DFT results

Crystal & Space group & System & Functional & Remark & Result \\
\hline
K4LiTlO4 & I222 & - & DFT (r2SCAN) & the crystal is unstable & reaction energy for O$_{2}$ evolution 2.12 eV per molecule \\
RaBa$_{2}$FeO$_{5}$ (radium barium iron oxide) & I4/mcm, No. 140 & - & DFT (r2SCAN) & - & reaction energy for O$_{2}$ evolution 4.53 eV per molecule; first-step weight loss due to O$_{2}$ release 1.3 % \\
Na$_{2}$CaPbO$_{4}$ (sodium calcium lead oxide) & P2/c, No. 13 & species: O2, start: crystal & DFT (PBE) & the crystal is unstable & reaction energy for O$_{2}$ evolution 2.74 eV per molecule \\
Ba$_{2}$InPuO$_{6}$ (barium indium plutonium oxide) & Fm$\bar{3}$m, No. 225 & - & DFT (r2SCAN) & - & reaction energy for O$_{2}$ evolution 5.86 eV per molecule; first-step weight loss due to O$_{2}$ release 1.1 % \\
LiTlCa2O4 & I4/mmm & - & a search for the first decomposition (r²SCAN), in part estimated by learned potentials & the crystal is unstable & reaction energy for O$_{2}$ evolution 1.67 eV per molecule \\
Ba$_{3}$SrCo$_{4}$O$_{12}$ (barium strontium cobalt oxide) & Pmm2, No. 25 & - & r²SCAN+U & the crystal is unstable & reaction energy for O$_{2}$ evolution 1.35 eV per molecule \\
KLi$_{3}$PbO$_{4}$ (potassium lithium lead oxide) & I4/m, No. 87 & - & DFT (r2SCAN) & the crystal is unstable & reaction energy for O$_{2}$ evolution 1.20 eV per molecule \\
Rb$_{3}$MnO$_{4}$ (rubidium manganese oxide) & P2$_{1}$/m, No. 11 & - & r²SCAN+U & - & reaction energy for O$_{2}$ evolution 5.53 eV per molecule; first-step weight loss due to O$_{2}$ release 4.3 % \\
MnSnO4 & P2/c & species: O2 & r²SCAN+rVV10 & - & reaction energy for O$_{2}$ evolution 3.56 eV per molecule; first-step weight loss due to O$_{2}$ release 2.7 % \\
silver sesquioxide & Fdd2, No. 43 & - & DFT (r2SCAN) & the crystal is unstable & reaction energy for O$_{2}$ evolution -0.80 eV per molecule \\
Cs2KMnO4 & P21/m & - & a search for the first decomposition (r²SCAN+U), in part estimated by learned potentials & - & reaction energy for O$_{2}$ evolution 5.76 eV per molecule; first-step weight loss due to O$_{2}$ release 3.8 % \\
Ra$_{3}$BaCo$_{4}$O$_{12}$ (radium barium cobalt oxide) & P$\bar{6}$m2, No. 187 & - & r²SCAN+U & the crystal is unstable & reaction energy for O$_{2}$ evolution 2.49 eV per molecule \\
Sr$_{2}$NdFeO$_{5}$ (strontium neodymium iron oxide) & Ima2, No. 46 & - & r²SCAN+U & the crystal is unstable & reaction energy for O$_{2}$ evolution 6.07 eV per molecule \\
Cs2CrO4 & P21/m & - & DFT (r2SCAN) & the crystal is unstable & reaction energy for O$_{2}$ evolution 5.67 eV per molecule \\
BaAgO$_{2}$ (barium silver oxide) & Cmcm, No. 63 & - & DFT (r2SCAN) & the crystal is unstable & reaction energy for O$_{2}$ evolution 0.54 eV per molecule \\
Sr$_{3}$CaTiO$_{6}$ (strontium calcium titanium oxide) & R$\bar{3}$c, No. 167 & species: O2 & DFT (r2SCAN) & - & reaction energy for O$_{2}$ evolution 11.38 eV per molecule; first-step weight loss due to O$_{2}$ release 6.0 % \\
SrRhO$_{3}$ (strontium rhodium oxide) & Imma, No. 74 & - & DFT (r2SCAN) & the crystal is unstable & reaction energy for O$_{2}$ evolution 0.72 eV per molecule \\
LiTlCaO$_{3}$ (lithium thallium calcium oxide) & Imm2, No. 44 & - & a search for the first decomposition (r²SCAN), in part estimated by learned potentials & the crystal is unstable & reaction energy for O$_{2}$ evolution 1.35 eV per molecule \\
Ba2YBiO6 & R-3 & - & DFT (r2SCAN) & - & reaction energy for O$_{2}$ evolution 3.94 eV per molecule; first-step weight loss due to O$_{2}$ release 2.4 % \\
(NO$_{2}$)BiF$_{6}$ & Cmmm, No. 65 & - & r²SCAN+rVV10 & - & reaction energy for O$_{2}$ evolution 1.87 eV per molecule; first-step weight loss due to O$_{2}$ release 8.7 % \\
Li$_{4}$OsO$_{5}$ (lithium osmium oxide) & I4/m, No. 87 & - & DFT (r2SCAN) & - & reaction energy for O$_{2}$ evolution 3.99 eV per molecule; first-step weight loss due to O$_{2}$ release 2.7 % \\
Ra$_{2}$GdBiO$_{6}$ (radium gadolinium bismuth oxide) & P6$_{3}$mc, No. 186 & - & DFT (r2SCAN) & the crystal is unstable & reaction energy for O$_{2}$ evolution 2.42 eV per molecule \\
Ba2Ag3O4Br2 & I4/mmm & - & DFT (r2SCAN) & the crystal is unstable & reaction energy for O$_{2}$ evolution -0.36 eV per molecule \\
Rb$_{2}$KCrO$_{4}$ (rubidium potassium chromium oxide) & C2/m, No. 12 & - & r²SCAN+U & - & reaction energy for O$_{2}$ evolution 6.28 eV per molecule; first-step weight loss due to O$_{2}$ release 2.0 % \\